Simulation summary

rev-vdW-DF2 run on bare ruthenium (0001) substrate, band of the antisymmetric C-H stretch of CH3 bonded to C (2 modes per cell) at the reacting site before the step Et* + H* → C2H6 (earlier: C2H6 dissociates at a bond to H), 1.0 nm² per periodic cell finished: mean length of the bonds involved in the stretch = 1.102 Å
transition-state theory on rev-vdW-DF2//r2SCAN+rVV10 run on OH-terminated amorphous HfO₂ (6.7 OH nm⁻²), reaction butanal → C4H7O* + H* (as an enolate), 1.19 nm² surface unit cell, gas-phase pressure of 10 Pa (remark: this method missed its lab check on sticking probabilities; a by-product's leaving isn't counted; one patch of a glass that a learned potential made; the product can fall back, so it assumes a further step that takes 1 s) finished: log10 of the site-normalized net reaction rate in s⁻¹ at 150 °C, with competing channels neglected = -5.0, log10 of the site-normalized net reaction rate in s⁻¹ at 250 °C, with competing channels neglected = -6.7, log10 of the site-normalized net reaction rate in s⁻¹ at 350 °C, with competing channels neglected = -7.8, log10 of the site-normalized net reaction rate in s⁻¹ at 450 °C, with competing channels neglected = -8.6
r2SCAN meta-GGA run on Ga1 In1 O4 Zn1 in P2/m, #10, N-for-O substitution, Ga and Zn ordered in rows, charge +4, C1 symmetry, atom: the defect's N, with 2 O and 1 In as neighbours (remark: further local modes may be missing) finished: on-site IFC along the stiffest principal axis (rest of the lattice fixed) = 42.7 eV/Å², self-force constant along the middle principal axis with the rest of the lattice frozen = 28.3 eV/Å², on-site force constant along the softest direction (all other atoms fixed) = 6.11 eV/Å²
DD-RSH-CAM run on bixbyite In₂O₃, interstitial Ar (remark: this charge state isn't settled) finished: r_min(Ar–O), charge state q = +3 = 2.44 Å, r_min(Ar–O), charge state q = +1 = 2.48 Å, r_min(Ar–O), charge state q = 0 = 2.52 Å
rev-vdW-DF2 run on (101)-oriented alpha-cristobalite SiO₂ with 4.9 Q3 Si-OH surface sites per nm², band of the rock of CH3 bonded to N (the 3rd highest in wavenumber of 3 such; 4 modes per cell) at the reacting site before the step O-Hf(C5H5)(NMe2)2* → O-HfH(C5H5)(NMe2)* + MeN=CH2 (earlier: HfCp(NMe2)3 binds at O-H and loses NMe2 as HNMe2), 1.6 nm² per periodic cell (remark: such values missed their lab check in r2SCAN+rVV10) finished: intensity-weighted mean harmonic frequency = 1047 cm-1
r2SCAN+rVV10 run on bare Mo(110) slab, surface Mo atom (bonded to H and 10 Mo, and to C of the adsorbate; level with the adsorbate-free surface's top heavy atom) beside intact adsorbed (benzene)(1,3-cyclohexadiene)ruthenium, coverage 0.89 × 10¹⁴ cm⁻² (remark: partly dissociated, with a bond stretched by over 18%) finished: bond length d(Mo-H) = 2.10 Å, length of the shortest molybdenum–molybdenum bond = 2.64 Å, longest Mo–Mo bond = 3.17 Å, distance from surface Mo to the bonded C atom of the adsorbate = 2.33 Å
one-shot HSE06 on r2SCAN+rVV10 orbitals and geometries run on free-standing TiO₂(101) thin film (rutile, P42/mnm, 6 cation layers), bare slab subjected to a biaxial strain of -2% (remark: not checked against measurements; one-shot gaps come out too wide in this compound; the k-mesh can miss a band edge) finished: EA (bulk band edge, mean of both faces) = 3.87 eV
DFT (PBEsol) run on Ge-doped tetragonal ZrO₂ (P42/nmc) with 6.25% of the cation sites substituted, in-plane lattice fixed to the polar phase's (111) plane at -1% biaxial strain, most stable orientation of this phase, one Zr₃₀Ge₂O₆₄ special quasirandom structure (remark: not checked against measurements) finished: one third of the trace of the optical dielectric tensor = 5.49